First-principles data

compound & case & method & remark & Ru 3d5/2 relative binding energy (substrate line set to zero) [eV] \\
\hline
clean RuAl(110) & surface Ru atom (bonded to H, 6 Al and 4 Ru, and to C of the adsorbate; 0.2 Å above the adsorbate-free surface's top heavy atom; one of 2 alike) beside reacted CoCp2 (split into C10H8Co (on Ru) and 2 × H (on Ru)), 1.00 nm⁻² coverage & RPBE ΔSCF on r2SCAN+rVV10 geometries & its lab check passed, but had no case like this; other products may be lower & 0.42 \\